Computed values

the gas-phase dissociative ionization e⁻ + CF3CF2CHF2 → n-C3F7 + H⁺ + 2 e⁻ (parent molecule: 1,1,1,2,2,3,3-heptafluoropropane) was studied in ωB97M-V//ωB97X-D3(BJ), where its thermochemical threshold E_th(0 K) equals 17.79 eV. strontium silver silicide (SrAg2Si2) (I4/mmm, no. 139) (r2SCAN structure) was studied in HSE06, where its areal ballistic conductance for transport normal to the (001) plane equals 0.534 ×10¹⁵ S/m², its areal ballistic conductance for transport normal to the (100) plane equals 0.451 ×10¹⁵ S/m², its areal ballistic conductance for transport normal to the (110) plane equals 0.450 ×10¹⁵ S/m², its areal ballistic conductance for transport normal to the (101) plane equals 0.466 ×10¹⁵ S/m² and its areal ballistic conductance for transport normal to the (111) plane equals 0.455 ×10¹⁵ S/m². Within r2SCAN + transition-state theory with a kT/h prefactor, a regular O atom near the interface of amorphous Al2O3 on bixbyite In2O3(001) (1.9 Å into the amorphous Al2O3 from interface 1, total charge +1, reaction: O-H → H on another O, sought towards the channel's middle) (remark: one path at one site in one model; the products have a lower arrangement; not checked against measurements) is found to have a log10 k_r (s⁻¹, ZPE-corrected, T = 125 °C) of 8.7 and a log10 k_r (s⁻¹, ZPE-corrected, T = 400 °C) of 10.6. The reaction Ru(cymene)(chd) → C16H21Ru* + H* (by C-H scission; Ru(cymene)(chd) = (1,3-cyclohexadiene)(p-cymene)ruthenium) at a full inhibitor layer of acetylacetone (enol) (bound by Hacac → C5H7O2* + ½ H2; 2.5 per nm²), less one molecule per cell, on clean ruthenium (0001) surface (1.57 nm² cell) was studied in optB88-vdW//r2SCAN+rVV10 (remark: not checked against measurements; the top may be a constrained point on the way into the layer), where its energy of the transition state with respect to the separated reactants equals 0.00 eV, its activation barrier from the adsorbed state equals 1.19 eV and its transition-state destabilization by the inhibitor (positive if raised), inhibited minus uninhibited surface at their respective best sites equals 1.74 eV. gaseous AlCl2(NH2) (name: amidodichloroaluminium) was studied in binary-encounter-Bethe (BEB) theory on Hartree-Fock orbitals with an ωB97M-V threshold (remark: not checked against measurements), where its total EI cross section (100 eV) equals 10.7 Å², its total EI cross section (200 eV) equals 8.28 Å², its total EI cross section (500 eV) equals 4.77 Å² and its total EI cross section (1000 eV) equals 2.86 Å². Li adatom on free-standing O-doped 1H-WSe2 monolayer (one upper-face Se replaced by O) (where it lands from above) was studied in r2SCAN+rVV10 (remark: the spin state depends on the k-mesh), where its μ_Li (Hirshfeld) equals 0.00 μ_B and its total spin moment M_tot equals 1 μ_B. Within PBEsol, sphalerite-structure GaN:(Zn,Hf) with 8.33 at.% Zn and 8.33 at.% Hf relative to all cations (stress-free, one quasi-random Ga40Zn4Hf4N48 cell) (remark: not checked against measurements) is found to have a cell length a of 4.540 Å. Within r2SCAN, an O atom (bonded to 2 In and 1 Ga; to 3 In and 1 Ga without the defect; 3.11 Å from the defect) at an O vacancy (charge +2; the missing O was bonded to 1 In and 3 Ga; nearest metals In at 2.0 Å, Ga at 2.3 Å, Ga at 2.5 Å, Ga at 2.6 Å and Ga at 2.9 Å) in a-InGaO (In:Ga = 1:1) (remark: such values missed their lab check; a learned potential made the glass) is found to have a nuclear quadrupole coupling constant C_Q of ¹⁷O of 4.46 MHz and an EFG tensor asymmetry of 0.49. Within ωB97M-V//ωB97X-D3(BJ), the gas-phase dissociative ionization e⁻ + Mo(vinyl)F5 → Mo(vinyl)F4⁺ + F + 2 e⁻ (remark: not checked against measurements) is found to have a thermochemical threshold E_th(0 K) of 12.23 eV. A surface Ni atom (bonded to 6 Al and 4 Ni, and to Si of the adsorbate; 0.1 Å below the adsorbate-free surface's top heavy atom) beside reacted SiHCl3 (split into Cl2HSi (on Ni) and Cl (on Al and Ni)) on NiAl(110) (clean surface) (coverage 1.08 per nm²) was studied in PBEsol ΔSCF on r2SCAN+rVV10 geometries (remark: its lab check passed, but had no case like this; other products may be lower), where its BE(Ni 2p3/2) relative to the Fermi edge with single-line experimental calibration equals 853.46 eV and its Ni 2p3/2 chemical shift referenced to the substrate's own Ni 2p3/2 line equals 0.59 eV. Within ωB97M-V//ωB97X-D3(BJ), the gas-phase reaction e + CHF2Br → CHF2 + Br⁺ + 2e is found to have a thermochemical threshold E_th(0 K) of 14.63 eV. The 78 O atoms in a-GaZnO (Ga:Zn = 1:5) (defect-free, quenched sample 1) was studied in r2SCAN (remark: not checked against measurements; a learned potential made the glass), where its mean initial-state ΔE_B(O 1s) for the 5 sites with 2 Ga + 1 Zn coordination (zero at the mean of all O sites) equals 0.08 eV, its mean initial-state ΔE_B(O 1s) for the 13 sites with 1 Ga + 2 Zn coordination (zero at the mean of all O sites) equals -0.33 eV, its mean initial-state ΔE_B(O 1s) for the 22 sites with 1 Ga + 3 Zn coordination (zero at the mean of all O sites) equals 0.18 eV, its mean initial-state 1s binding energy of the 6 O atoms bound to 3 Zn minus that of all O atoms equals -0.48 eV and its mean initial-state 1s binding energy of the 29 O atoms bound to 4 Zn minus that of all O atoms equals 0.04 eV. A C atom (in C4F4; bonded to 2 C, and to 3 Mo of the surface) of reacted hexafluorobutadiene (split into C4F4 (on Mo) and 2 × F (on Mo)) on bare Mo(110) (coverage 0.89 per nm²) was studied in RPBE ΔSCF on r2SCAN+rVV10 geometries (remark: not checked against measurements; other products may be lower), where its core-level C 1s binding-energy shift (relative to C bonded to 2 C and F in gaseous C4F6, after adding the adsorbate-free surface's work function) equals -5.72 eV. the gas-phase ion-pair dissociation e⁻ + SiH(CF3) → Si(CF3)⁺ (rearranged) + H⁻ + e⁻ was studied in r2SCAN-D4//ωB97X-D3(BJ) (remark: not checked against measurements), where its thermochemical threshold E_th(0 K) equals 9.20 eV. α-quartz SiO2(0001) with an initial geminal silanol density of 9.7 OH nm⁻², following HF adsorption at 2.8 nm⁻² (1.44 nm² cell) was studied in rev-vdW-DF2//r2SCAN+rVV10, where its modification-induced vacuum level shift, measured against the potential deep inside the slab equals -0.05 eV. a polar o-phase (Pca21) ZrO2 (101) film with 6 layers of metal ions and vacuum on both sides (polar axis c, with 1 × (OH⁻ added on the positive face and H⁺ added on the negative face) per 37 Å² cell) was studied in r2SCAN+rVV10 (remark: not checked against measurements), where its ⟨d_bond⟩ in cation layer 1 from the P+ face equals 2.085 Å, its ⟨d_bond⟩ in cation layer 2 from the P+ face equals 2.175 Å, its ⟨d_bond⟩ in cation layer 3 from the P+ face equals 2.159 Å, its ⟨d_bond⟩ in cation layer 4 from the P+ face equals 2.150 Å, its ⟨d_bond⟩ in cation layer 5 from the P+ face equals 2.140 Å and its ⟨d_bond⟩ in cation layer 6 from the P+ face equals 2.078 Å. The reaction Hf(NMe2)4 → Hf(NMe2)3* + NMe2* (Hf(NMe2)4 = tetrakis(dimethylamido)hafnium) at a full inhibitor layer of benzotriazole (bound by benzotriazole → C6H5N3*; 2.0 per nm²) on bare W(110) (1.48 nm² cell, gas at 10 Pa) was studied in transition-state theory on optB88-vdW//r2SCAN+rVV10 (remark: not checked against measurements; with estimated vibrations), where its decadic logarithm of the rate coefficient in s⁻¹ for reaction out of the adsorbed state at 250 °C equals -10.5. Within PBEsol, a 4-atom Pt cluster on bare AlN(10-10) (lowest form found, unreacted with the surface) (remark: the same calculation in r2SCAN+rVV10 missed its lab check; a larger cell may hold a lower, longer shape; the program warned about an electronic state) is found to have an average binding energy per atom of the supported cluster, free-atom reference (positive = bound) of 5.25 eV. Within one-shot HSE06 on r2SCAN+rVV10 orbitals and geometries, a t-HfO2 (001) slab in vacuum (P42/nmc, 6 cation layers) (indexed on a 3.6 × 3.6 × 5.2 Å cell, with 1 × (O added as a peroxide) on each face per 25 Å² cell) (remark: not checked against measurements) is found to have a relative energy of the parent bulk polymorph, referenced to bulk monoclinic P21/c of 155.5 meV per cation. a 5-layer stack of BN in Ab Ca Bc Ca Ac stacking (sites lettered from the bottom, anions in capitals) was studied in r2SCAN+rVV10, where its lattice parameter fixed to that of the isolated monolayer equals 2.498 Å. Within HSE06, interstitial ruthenium (Ru_i) in gallium arsenide (remark: a lower state may be missing; this method missed its lab check on levels) is found to have a free-to-bound emission linewidth at 300 K (electron capture in charge state +1) of 0.25 eV. the gas-phase dissociation Si(NMe2)(OMe)3 → Si(OMe)3 + NMe2 was studied in B2GP-PLYP-D3(BJ)//ωB97X-D3(BJ) (remark: not checked against measurements), where its 0 K bond dissociation energy equals 4.36 eV. interstitial H at the interface between SiO2 and Si0.5Ge0.5(001) strained to the Si lattice (1.8 Å into the amorphous SiO2 from interface 1, bonded to 1 Si at charge +1, bonded to 1 Si at charge -1) was studied in HSE06 (remark: one site in one model; this method missed its lab check), where its vertical CTL from q = 0 to q = -1 with respect to the Si0.5Ge0.5 VBM equals 0.75 eV, its relaxation energy after the vertical transition from charge 0 to -1 equals 0.41 eV, its vertical CTL from q = -1 to q = 0 with respect to the Si0.5Ge0.5 VBM equals -0.11 eV, its relaxation energy after the vertical transition from charge -1 to 0 equals 0.45 eV and its ΔQ between the relaxed geometries of charge states 0 and -1 equals 4.4 amu^½ Å. t-Hf0.5Zr0.5O2:Al (P42/nmc) with 6.25% Al on the cation sublattice and 1.56% charge-compensating V_O on the O sublattice (clamped to the polar phase's (001) plane at -3% biaxial strain, in its own lowest orientation, one quasi-random Hf15Zr15Al2O63 cell) was studied in HSE06 on r2SCAN+rVV10 geometries (remark: the same calculation in r2SCAN+rVV10 missed its lab check; the tetragonal cell is distorted, and is tetragonal only on average), where its ΔE relative to the polar Pca2_1 film equals -27.1 meV per formula unit.